We ran PBEsol on HSE06 geometries on the Ti_In-C_O associate in c-indium(III) oxide (charge +2, spin 1/2, on the In site with 6 O at a mean 2.19 Å, about C1 symmetry, nucleus: In with 5 O at 2.16 to 2.20 Å and 1 C at 2.40 Å, 2.4 Å from the atom with the most spin) (remark: the isotropic part lacks core polarization) and found that its isotropic ¹¹⁵In hyperfine coupling a is 389 MHz and its axial ¹¹⁵In hyperfine coupling b (A∥ = a + 2b) is 22.5 MHz.

We ran PBEsol on HSE06 geometries on the point defect Ga_P in zincblende indium phosphide (F-43m) (charge 0, spin 1, about C3v symmetry, nucleus: In with 4 P at 2.55 to 2.56 Å, 6.55 Å from the atom with the most spin, mean of 3 alike) (remark: the ground state is unsure; the isotropic part lacks core polarization) and found that its isotropic ¹¹⁵In hyperfine coupling a is 13.4 MHz and its axial ¹¹⁵In hyperfine coupling b (A∥ = a + 2b) is 2.23 MHz.